Calculations on monoclinic GaAlSe3 (space group Cc) with r2SCAN meta-GGA yield a formation energy of -0.8 eV per atom.

With HSE06 hybrid DFT, we obtain for Cu2ZnSiSTe3 (space group Cm) a lattice constant a of 8.165 Å, a lattice constant b of 8.282 Å, a lattice constant c of 7.041 Å, a density of 5.379 g/cm³, a mean distance to the nearest neighbour of 2.376 Å and a β of the conventional cell of 124.5 °.

Calculations on orthorhombic NiP (space group Cmcm) with MS2 (remark: doubtful: the average over energy may be far from the value at the Fermi level itself, and can even change the other way) yield a density of states within about 0.2 eV of the Fermi level of 0.383 states/eV per atom.

Calculations on Hg3SSe2 (space group P3m1) with MVS yield a calculated smallest direct gap of 0.471 eV.

Calculations on monoclinic Ag2Pb2Se3 (space group C2/m) with PET-OMat-S (machine-learned potential) (remark: without LO-TO splitting) yield a highest zone-center phonon frequency of 156 cm⁻¹.

Calculations on trigonal HfZrSe2Te2 (space group P3m1) with r2SCAN meta-GGA (remark: doubtful: it includes the strain energy of another functional's geometry) yield a formation energy of -1.3 eV per atom.

Calculations on tetragonal Zr5Co (space group P4/mmm) (+3% shear deformation between [100] and [001]) with HSE06 hybrid DFT (remark: without LO-TO splitting) yield a highest zone-center phonon frequency of 212 cm⁻¹.

With DFT-LDA, we obtain for cubic MoRhCu4 (space group F-43m) a density of states within about 0.2 eV of the Fermi level of 0.786 states/eV per atom.